First-principles data

rev-vdW-DF2 gives Ru(Me-amd)2(CO)2 adsorbed on Ru(10-15) precovered with 5.9 Si per nm² (1.69 nm² cell, Me-amd: N,N'-dimethylacetamidinate) (remark: an adsorbed state may be short-lived) a shortest bond from adsorbate Ru to surface Ru of 2.82 Å, a shortest bond from adsorbate Ru to surface Si of 3.02 Å, a shortest bond from adsorbate N to surface Ru of 2.23 Å, a shortest bond from adsorbate N to surface Si of 1.82 Å, a shortest bond from adsorbate C to surface Ru of 1.99 Å and a shortest bond from adsorbate O to surface Ru of 2.26 Å.